Task: estimate the r2SCAN result for Ag3CdSc8 [C2/m].
Answer: D_calc 4.942 g/cm³, mean nearest-neighbour distance 2.967 Å, length of lattice vector a 9.418 Å, b 9.421 Å, lattice constant c 6.470 Å and conventional unit-cell parameter β 111.3 degrees

Task: estimate the r2SCAN result for Ag2CaSrO4 [P-1].
Answer: D_calc 5.867 g/cm³, mean nearest-neighbour distance 2.166 Å, length of lattice vector a 3.491 Å, b 5.813 Å, lattice constant c 5.927 Å and Sr–neighbour distance averaged over the 6 closest atoms 2.540 Å

Task: estimate the r2SCAN result for TiCuAu8 [C2/m].
Answer: D_calc 16.70 g/cm³, mean nearest-neighbour distance 2.818 Å, length of lattice vector a 9.103 Å, b 4.008 Å, lattice constant c 9.198 Å and conventional unit-cell parameter β 91.07 degrees

Task: estimate the r2SCAN result for InAl3Ga12Sr2Ba2 [I4mm].
Answer: D_calc 5.483 g/cm³, mean nearest-neighbour distance 2.790 Å, length of lattice vector a 6.420 Å, lattice constant c 21.79 Å, Al–neighbour distance averaged over the 5 closest atoms 2.631 Å and In–neighbour distance averaged over the 5 closest atoms 2.783 Å

Q: What does r2SCAN give for Pt8Si [I4/mmm]?
A: The D_calc is 19.58 g/cm³, the mean nearest-neighbour distance is 2.694 Å, the length of lattice vector a is 8.274 Å, the lattice constant c is 3.936 Å and the Pt–neighbour distance averaged over the 12 closest atoms is 2.773 Å.

Q: What does HSE06 give for GaAlSr3As4 [C2]?
A: The D_calc is 4.501 g/cm³, the mean nearest-neighbour distance is 2.681 Å, the length of lattice vector a is 13.57 Å, the b is 10.50 Å, the lattice constant c is 6.830 Å and the conventional unit-cell parameter β is 90.17 degrees.

Q: What does PBEsol give for GaIn4Zn4Ge3 [P1]?
A: The D_calc is 7.136 g/cm³, the mean nearest-neighbour distance is 2.670 Å, the length of lattice vector a is 5.461 Å, the b is 6.226 Å, the lattice constant c is 7.683 Å and the Ga–neighbour distance averaged over the 4 closest atoms is 2.687 Å.

Task: estimate the r2SCAN+D3(BJ) result for Pd3PtSe8 [C2/m].
Answer: D_calc 7.946 g/cm³, mean nearest-neighbour distance 2.512 Å, length of lattice vector a 9.853 Å, b 7.486 Å, lattice constant c 8.142 Å and conventional unit-cell parameter β 127.1 degrees

Q: What does HSE06 give for MgZn2NiO4 [Cmmm]?
A: The D_calc is 6.077 g/cm³, the mean nearest-neighbour distance is 2.115 Å, the length of lattice vector a is 5.976 Å, the b is 8.467 Å, the lattice constant c is 3.000 Å and the Mg–neighbour distance averaged over the 6 closest atoms is 2.113 Å.

Q: What does r2SCAN give for Hf8ZrTi3N4 [C2/m]?
A: The D_calc is 10.79 g/cm³, the mean nearest-neighbour distance is 2.147 Å, the length of lattice vector a is 10.64 Å, the b is 9.648 Å, the lattice constant c is 5.319 Å and the conventional unit-cell parameter β is 104.5 degrees.

Task: estimate the PBEsol result for Ag2Ni4MgLi11 [Cm].
Answer: D_calc 3.723 g/cm³, mean nearest-neighbour distance 2.523 Å, length of lattice vector a 17.04 Å, b 4.308 Å, lattice constant c 7.254 Å and conventional unit-cell parameter β 112.6 degrees

Task: estimate the HSE06 result for Ga6As3P2Sb [Cm].
Answer: D_calc 4.939 g/cm³, mean nearest-neighbour distance 2.419 Å, length of lattice vector a 6.952 Å, b 12.05 Å, lattice constant c 7.025 Å and conventional unit-cell parameter β 109.2 degrees

Q: What does r2SCAN give for Ta16Cu2Au2AlGa3 [I422]?
A: The D_calc is 14.88 g/cm³, the mean nearest-neighbour distance is 2.613 Å, the length of lattice vector a is 8.954 Å, the lattice constant c is 10.17 Å, the Ga–neighbour distance averaged over the 10 closest atoms is 2.685 Å and the Al–neighbour distance averaged over the 10 closest atoms is 2.661 Å.

Task: estimate the HSE06 result for Zn2Cd3Se3TeS [Cm].
Answer: D_calc 5.351 g/cm³, mean nearest-neighbour distance 2.527 Å, length of lattice vector a 22.27 Å, b 4.215 Å, lattice constant c 5.931 Å and conventional unit-cell parameter β 105.4 degrees

Q: What does r2SCAN give for Zn4Pt4RhIr3Sc4 [P-43m]?
A: The D_calc is 12.86 g/cm³, the mean nearest-neighbour distance is 2.706 Å, the length of lattice vector a is 6.261 Å, the Rh–neighbour distance averaged over the 8 closest atoms is 2.711 Å and the Ir–neighbour distance averaged over the 8 closest atoms is 2.711 Å.

Q: What does HSE06 give for Zn3Mg2S3O2 [P1]?
A: The D_calc is 3.721 g/cm³, the mean nearest-neighbour distance is 2.098 Å, the length of lattice vector a is 5.128 Å, the b is 6.209 Å, the lattice constant c is 6.251 Å and the O–neighbour distance averaged over the 4 closest atoms is 2.011 Å.

Task: estimate the r2SCAN result for Pt3PdP2Te6 [C2/m].
Answer: D_calc 8.890 g/cm³, mean nearest-neighbour distance 2.590 Å, length of lattice vector a 13.78 Å, b 7.899 Å, lattice constant c 5.214 Å and conventional unit-cell parameter β 90.31 degrees

Task: estimate the r2SCAN result for CrCuBaS3 [P21/m].
Answer: D_calc 4.708 g/cm³, mean nearest-neighbour distance 2.478 Å, length of lattice vector a 7.805 Å, b 3.808 Å, lattice constant c 8.749 Å and conventional unit-cell parameter β 108.7 degrees

Q: What does PBEsol give for Cu3AgBi2O8 [P-1]?
A: The D_calc is 8.421 g/cm³, the mean nearest-neighbour distance is 1.965 Å, the length of lattice vector a is 5.774 Å, the b is 5.865 Å, the lattice constant c is 6.339 Å and the Cu–neighbour distance averaged over the 4 closest atoms is 1.886 Å.

Task: estimate the HSE06 result for BiCuRb5Sb [R3m].
Answer: D_calc 4.098 g/cm³, mean nearest-neighbour distance 3.301 Å, length of lattice vector a 6.269 Å, lattice constant c 29.35 Å, nearest-neighbor distance averaged over Sb atoms 2.503 Å and nearest-neighbor distance averaged over Bi atoms 2.596 Å

Q: What does PBEsol give for IrCo3Cr4C2 [Cm]?
A: The D_calc is 9.834 g/cm³, the mean nearest-neighbour distance is 2.150 Å, the length of lattice vector a is 16.77 Å, the b is 2.663 Å, the lattice constant c is 4.564 Å and the conventional unit-cell parameter β is 95.11 degrees.

Q: What does PBEsol give for AgLiSb2O4 [Pm]?
A: The D_calc is 5.801 g/cm³, the mean nearest-neighbour distance is 2.007 Å, the length of lattice vector a is 5.468 Å, the b is 4.151 Å, the lattice constant c is 5.790 Å and the conventional unit-cell parameter β is 113.1 degrees.

Q: What does r2SCAN give for Y6Cu6TeSe2 [P-62m]?
A: The D_calc is 6.035 g/cm³, the mean nearest-neighbour distance is 2.732 Å, the length of lattice vector a is 7.049 Å, the lattice constant c is 7.674 Å, the Te–neighbour distance averaged over the 6 closest atoms is 3.127 Å and the Se–neighbour distance averaged over the 6 closest atoms is 3.043 Å.

Q: What does r2SCAN give for Cs4PdPtNi2H12 [C2/m]?
A: The D_calc is 4.725 g/cm³, the mean nearest-neighbour distance is 1.972 Å, the length of lattice vector a is 14.72 Å, the b is 6.265 Å, the lattice constant c is 9.954 Å and the conventional unit-cell parameter β is 132.5 degrees.

Q: What does r2SCAN give for Al6AuAg5Sc6 [P3]?
A: The D_calc is 5.805 g/cm³, the mean nearest-neighbour distance is 2.734 Å, the length of lattice vector a is 7.419 Å, the lattice constant c is 7.008 Å, the Au–neighbour distance averaged over the 9 closest atoms is 2.812 Å and the Ag–neighbour distance averaged over the 9 closest atoms is 2.808 Å.

Task: estimate the r2SCAN+D3(BJ) result for SbAsSe4 [Cm].
Answer: D_calc 5.406 g/cm³, mean nearest-neighbour distance 2.451 Å, length of lattice vector a 15.96 Å, b 3.953 Å, lattice constant c 12.05 Å and conventional unit-cell parameter β 124.1 degrees

Q: What does PBEsol give for Al6Zn6YGd2 [Fmmm]?
A: The D_calc is 5.895 g/cm³, the mean nearest-neighbour distance is 2.586 Å, the length of lattice vector a is 5.747 Å, the b is 10.87 Å, the lattice constant c is 17.27 Å and the Y–neighbour distance averaged over the 16 closest atoms is 3.251 Å.

Q: What does r2SCAN give for Ag3Sb [Pmmn]?
A: The D_calc is 9.506 g/cm³, the mean nearest-neighbour distance is 2.954 Å and the Sb–neighbour distance averaged over the 12 closest atoms is 3.029 Å.
Experiment gives Ag3Sb (dyscrasite) a density of 9.74 g/cm³.

Q: What does r2SCAN give for CrCoNi2S4 [P-42m] (remark: doubtful)?
A: The D_calc is 4.251 g/cm³, the mean nearest-neighbour distance is 2.187 Å, the Ni–neighbour distance averaged over the 4 closest atoms is 2.217 Å and the Co–neighbour distance averaged over the 4 closest atoms is 2.226 Å.

Task: estimate the HSE06 result for Mg2Zn3S2O3 [P1].
Answer: D_calc 3.976 g/cm³, mean nearest-neighbour distance 2.054 Å, length of lattice vector a 4.965 Å, b 5.971 Å, lattice constant c 6.033 Å and O–neighbour distance averaged over the 4 closest atoms 2.009 Å

Q: What does HSE06 give for Mg4Zn4TeSe7 [Pm]?
A: The D_calc is 4.242 g/cm³, the mean nearest-neighbour distance is 2.509 Å, the length of lattice vector a is 6.790 Å, the b is 8.336 Å, the lattice constant c is 7.187 Å and the conventional unit-cell parameter β is 90.12 degrees.

Task: estimate the r2SCAN result for Sn8Rh4La3Ca [Cm].
Answer: D_calc 8.037 g/cm³, mean nearest-neighbour distance 2.825 Å, length of lattice vector a 8.851 Å, b 14.92 Å, lattice constant c 6.107 Å and conventional unit-cell parameter β 111.3 degrees